Task: estimate the r2SCAN meta-GGA result for ScInTe<sub>2</sub> in R3m.
Answer: a 4.196 angstrom and lattice parameter c 24.51 angstrom